Q: What does r²SCAN give for TiTaWC3 [#156]?
A: The compression modulus is 325 GPa.

Task: estimate the r²SCAN result for Na2B5C2N3 [#20].
Answer: compression modulus 113 GPa

Q: What does r²SCAN+rVV10 give for PdSeS [P21]?
A: The compression modulus is 44 GPa.

Task: estimate the r²SCAN+U result for W9PoO30 [P1].
Answer: compression modulus 52 GPa

Task: estimate the r²SCAN result for RbBiO2 [#15].
Answer: compression modulus 28 GPa

Q: What does r²SCAN give for Mg9Be [#59]?
A: The compression modulus is 43 GPa.

Q: What does r²SCAN+rVV10 give for In3AlSb2As2 [#17]?
A: The compression modulus is 56 GPa.

Task: estimate the r²SCAN+rVV10 result for TiNi8InGa6 [#123].
Answer: compression modulus 176 GPa